First-principles data

1. TbAu2Al2 (P4/nmm), (103) surface: r2SCAN work function Φ 4.18 eV
2. La-Cu-Pb compound La₅CuPb₃ (P6₃/mcm, no. 193), (0001) surface plane: r2SCAN work function Φ 2.79 eV
3. La-Mg-Cu compound LaMg₄Cu₂ (P4₂/mnm, no. 136), (111) surface plane: r2SCAN work function Φ 3.27 eV
4. ruthenium phosphide Ru₂P (Pnma, no. 62), (210) surface plane: r2SCAN work function Φ 4.74 eV
5. rock-salt PrP(100) surface: r²SCAN+rVV10 work function Φ 3.87 eV
6. Ti-Mn-Rh compound Ti₃Mn₂Rh (P3̄m1, no. 164), (213̄2) surface plane: r2SCAN work function Φ 3.79 eV
7. Ti-Ta compound TiTa₈ (I4/mmm, no. 139), (301) surface plane: r2SCAN work function Φ 4.77 eV
8. Pd-Cd compound PdCd₃ (I4/mmm, no. 139), (001) surface plane: r2SCAN work function Φ 3.79 eV
9. Cr5Si (Cmmm), (100) surface: r2SCAN work function Φ 4.83 eV
10. Mn-Al compound Mn₄Al₁₁ (P1̄, no. 2), (001) surface plane: r2SCAN work function Φ 4.32 eV
11. Hf3Zr2Si4 (P41212), (201) surface: r2SCAN work function Φ 4.11 eV
12. GdSi2 (I41/amd), (103) surface: r2SCAN work function Φ 4.32 eV
13. La-Ir-Pt compound La₆Ir₂Pt (P3̄1m, no. 162), (0001) surface plane: r2SCAN work function Φ 3.12 eV
14. aluminum titanium nitride AlTiN₂ (R3̄m, no. 166), (101̄4) surface plane: r2SCAN work function Φ 2.68 eV
15. B20 NiSi(210) surface (P2₁3, no. 198), no spin: PBEsol work function Φ 4.78 eV; vs measured: NiSi (Pnma): work function = 4.84 eV (approximate value)
16. Li-La-Pd compound Li₃LaPd₂ (C2/m, no. 12), (100) surface plane: r2SCAN work function Φ 3.17 eV